DFT results

Ba2CdSeO6 in Fm-3m, on the lattice of Ba2MgSeO6 | r2SCAN meta-GGA | reflectance at 589 nm: 14.37 % | refractive index at 589 nm: 2.207 | Im(ñ) at 589 nm: 0.159 | refractive index at 193 nm: 2.559 | Im(ñ) at 193 nm: 0.393